DFT results

When Pb2SeSO6 in Pm, no. 6 is calculated with SevenNet-l3i5 (machine-learned potential), the energy of formation is -1.17 eV/atom.
When CaMg2Bi2 in P-3m1, no. 164 is calculated with PET-OMat-S (machine-learned potential), the energy of formation is -0.51 eV/atom.
We ran PBEsol on InBSF4 in F-43m, no. 216 and found that its energy of formation is -1.87 eV/atom.
We ran PBE on WN in Fm-3m (remark: doubtful: it includes the strain energy of another functional's geometry) and found that its energy of formation is 0.31 eV/atom. Measurements on WN (δ, WC-type, P-6m2) find a formation enthalpy of -24.5 kJ/mol (298 K).
When VNbO4 in Cmmm, no. 65 is calculated with LDA, the energy of formation is -2.81 eV/atom.
When NbInS2 in P-6m2 is calculated with PBEsol, the energy of formation is -0.98 eV/atom.
We ran r²SCAN+rVV10 on Ba2PbSnO6 in P4/mmm, no. 123 (remark: doubtful: it includes the strain energy of another functional's geometry) and found that its energy of formation is -2.32 eV/atom.
We ran rev-vdW-DF2 on AlAgCu in Imma (remark: doubtful: it includes the strain energy of another functional's geometry) and found that its energy of formation is 0.09 eV/atom.
We ran PBEsol on CoPdB in Ima2 and found that its energy of formation is -0.09 eV/atom.
When ordered BiSbSe1.5Te1.5 in C2/m, no. 12 is calculated with LDA, the energy of formation is -0.20 eV/atom.
We ran PBE on Pb4Ta2O9 in P-3m1, no. 164 and found that its energy of formation is -1.89 eV/atom.
We ran r²SCAN+rVV10 on BiInSb2Te6 in R3m, no. 160 (remark: doubtful: it includes the strain energy of another functional's geometry) and found that its energy of formation is -0.23 eV/atom.
When ordered Hf0.5Zr0.5O2 in Pban, no. 50 is calculated with PBEsol, the energy of formation is -3.55 eV/atom.
We ran WC on Ba3ZrTi2O9 in P4/mmm, no. 123 (remark: doubtful: it includes the strain energy of another functional's geometry) and found that its energy of formation is -3.42 eV/atom.
We ran PBE on Zr2NbN3 in Cmmm, no. 65 and found that its energy of formation is -1.50 eV/atom.
When LaLuAl2O6 in P-3m1, no. 164 is calculated with PBE, the energy of formation is -3.07 eV/atom.
We ran r²SCAN+D3(BJ)+SOC on Al3B5N8 in P3m1, no. 156 (remark: doubtful: it includes the strain energy of another functional's geometry) and found that its energy of formation is -0.63 eV/atom.
We ran PBE on GeZr2O6 in I4/mmm, no. 139 and found that its energy of formation is -2.52 eV/atom.
We ran r2SCAN on GeWO5 in Pm, no. 6 and found that its energy of formation is -1.89 eV/atom.
When CaZn5 in P6/mmm is calculated with PET-OMAD-S (machine-learned potential), the energy of formation is -0.25 eV/atom. Experimentally, CaZn5 (P6/mmm) has a formation enthalpy of -138.1 kJ/mol (ξ).
When Ir6GeSi2 in P-62m, no. 189 is calculated with PBE, the energy of formation is -0.17 eV/atom.
When PbAl2B2O7 in R32, no. 155 is calculated with PBEsol, the energy of formation is -2.53 eV/atom.
When ordered Sc0.5Al0.25Ga0.25N in P-1, no. 2 (ordering with P-1 symmetry, 60% of pairs unlike) is calculated with PBE, the energy of formation is -1.18 eV/atom.
When TaNbMo3 in Cm, no. 8 is calculated with rev-vdW-DF2, the energy of formation is -0.13 eV/atom.
We ran PET-MAD-S 1.6+D3(BJ) (machine-learned potential) on ordered Cd0.5Zn0.5HF in Cmmm, no. 65 and found that its energy of formation is -1.09 eV/atom.
When TlO4Cl in F-43m, no. 216 is calculated with r2SCAN, the energy of formation is -0.24 eV/atom. Experimentally, TlO4Cl (orthorhombic, Pnma) has a formation enthalpy of -138 kJ/mol, or -0.238 eV/atom (298 K).
When ReSSe in P6_3mc, no. 186 is calculated with LDA (remark: doubtful: it includes the strain energy of another functional's geometry), the energy of formation is -0.31 eV/atom.
When BaAl2HfO6 in R32, no. 155 is calculated with SevenNet-0+D3(BJ) (machine-learned potential), the energy of formation is -3.01 eV/atom.
We ran PBEsol on Mg3ScGaO6 in R3m, no. 160 and found that its energy of formation is -2.77 eV/atom.
We ran PBE on PtNi2 in P2_1/m, no. 11 (ferromagnetic order) and found that its energy of formation is -0.05 eV/atom.
We ran r2SCAN on Pd3NiGe4 in Pm (remark: doubtful: it includes the strain energy of another functional's geometry) and found that its energy of formation is -0.37 eV/atom.
When VTaNbC3 in C2/m, no. 12 (ordering with C2/m symmetry, 56% of pairs unlike) is calculated with AM05 (remark: doubtful: it includes the strain energy of another functional's geometry), the energy of formation is -0.60 eV/atom.